With LAK, we obtain for YAgSb2 in P4/nmm (r2SCAN structure) a ⟨vF⟩ of 10.2 ×10⁵ m/s.

With HSE06, we obtain for B_O in hexagonal La2O3 (1a site, nearest neighbours 6 La + 6 O, d_avg = 2.94 Å) (remark: a further charge may be stable) a highest stable charge state of 5 e and a lower limit of the stable charge states of -3 e.

Calculations on the bond scission of adsorbed AlH2F that gives AlHF* and H* on tungsten (110) with rev-vdW-DF2 (remark: this method puts whole depositions too far uphill) yield a reaction energy relative to isolated adsorbed species, without coadsorbate interactions of -0.16 eV.

Calculations on the initial uptake of tetrakis(dimethylamido)titanium after the inhibitor aniline (100 Pa; a layer with a one-molecule gap in each cell wherever it stays) on bare Ru(0001) versus amorphous Si3N4 with 4.3 NH2 and 4.3 NH per nm² (precursor at 10 Pa) with transition-state theory on rev-vdW-DF2//r²SCAN+rVV10 (no better than guessing on published processes) (remark: this method missed its lab check on sticking probabilities; first steps on ideal surfaces, not a film's selectivity; one patch of a glass that a learned potential made; the slab has a lower form; this approach missed its lab check on selectivity; uptake on Ru(0001) may be too high) yield a log10[uptake rate on Ru(0001) / uptake rate on Si3N4] at 150 °C of 4.9, a log10[uptake rate on Ru(0001) / uptake rate on Si3N4] at 250 °C of 5.5 and a log10[uptake rate on Ru(0001) / uptake rate on Si3N4] at 350 °C of 5.9.

Calculations on an O atom (bonded to 2 In and 1 Ga; 3.60 Å from the defect) at an O vacancy (charge 0; the missing O was bonded to 1 Ga and 2 Zn; nearest metals Ga at 1.6 Å, Zn at 1.7 Å, Zn at 1.8 Å, In at 3.0 Å and Ga at 3.4 Å) in a-InGaZnO (In:Ga:Zn = 5:1:3) with r2SCAN (remark: not checked against measurements; a learned potential made the glass; with the core hole its sign may differ) yield an initial-state O 1s core-level shift (CLS) from the mean O binding energy in the defect-free film of -0.63 eV and an initial-state O 1s core-level binding energy shift relative to the same atom in the defect-free structure of -0.05 eV.

Calculations on gaseous TiCl4(PMe3) (name: tetrachloro(trimethylphosphine)titanium) with B2GP-PLYP-D3(BJ)//ωB97X-D3(BJ) (remark: not checked against measurements) yield a VIE of 9.09 eV, an adiabatic ionisation energy of 8.25 eV, a vertical electron affinity of 1.82 eV, an electron affinity E(optimized neutral) − E(optimized anion) of 2.31 eV and a vertical detachment energy (VDE) of the anion of 2.64 eV.

With r²SCAN+rVV10, we obtain for a C atom (bonded to 3 H and C) of intact adsorbed EtOH on clean m-HfO2(001) (adsorbate coverage of 0.95 per nm²) (remark: the surface is metastable, as it has a lower form; at best metastable, as a reacted form is lower) a C-H bond distance of 1.09 Å, a d(C–C) of 1.51 Å and a vertical distance above the highest heavy atom of the adsorbate-free surface of 2.7 Å.

With LAK on r²SCAN geometries, we obtain for a Zn atom (bonded to 5 O; 3.82 Å from the defect) at an O vacancy holding one H (charge +1; as H on metal; the missing O was bonded to 3 In and 1 Ga; nearest metals In at 1.9 Å, In at 2.1 Å, Ga at 2.4 Å, In at 2.4 Å and Ga at 3.3 Å) in am-InGaZnO4 (remark: such values missed their lab check; a learned potential made the glass; includes a lasting rearrangement of the glass) a ⁶⁷Zn quadrupole coupling constant (C_Q) of -13.6 MHz.

Calculations on Li and Ta co-doped wurtzite AlN (8.33% and 8.33% of cation sites, respectively) (zero stress, one Al40Li4Ta4N48 special quasirandom structure (SQS)) with HSE06 (remark: the same calculation in r2SCAN+rVV10 missed its lab check) yield a kt² of 14.6 %.

Calculations on the reaction O-H* + HfCpCl3 → O-Hf(C5H5)Cl2* + HCl (HfCpCl3 = trichloro(cyclopentadienyl)hafnium) on OH/NH-covered β-Si3N4(0001), with 6.0 OH nm⁻² and 6.0 NH nm⁻² (cell footprint 1.50 nm², gas pressure set to 10 Pa) with transition-state theory on rev-vdW-DF2//r²SCAN+rVV10 (remark: this method missed its lab check on sticking probabilities; includes a surface proton's move; the slab has a lower form) yield an Arrhenius activation energy Ea with the adsorbed state as initial state, T = 250 °C of 0.94 eV and a log10 of the first-order rate constant for reaction of the adsorbed species, in s⁻¹, at 250 °C of 4.0.

Calculations on the reaction RuO4 → RuO3* + O* at a full inhibitor layer of hexanethiol (bound by HexSH → C6H13S* + ½ H2; 5.7 per nm²), less one molecule per cell, on bare Ru(0001) (1.57 nm² cell) with optB88-vdW//r²SCAN+rVV10 (remark: not checked against measurements; an unconfirmed saddle; its electronic state is in doubt) yield a transition-state level, with the zero of energy at the separated reactants of -3.67 eV, an activation barrier relative to the adsorbed state of 0.07 eV and a change in transition-state energy on inhibition, inhibited minus uninhibited, most favourable site on each surface of 0.89 eV.

Calculations on beta-MoB in Cmcm with LAK (remark: not checked against measurements) yield an a-axis ρ₀λ figure of merit in the constant-mean-free-path approximation of 9.36 ×10⁻¹⁶ Ω m², a product of bulk resistivity and electron mean free path for current along b, with constant mean free path of 8.00 ×10⁻¹⁶ Ω m², a ρλ along the c axis at constant λ of 5.63 ×10⁻¹⁶ Ω m² and an orientation-averaged ρ₀λ figure of merit in the constant-mean-free-path approximation of 7.33 ×10⁻¹⁶ Ω m².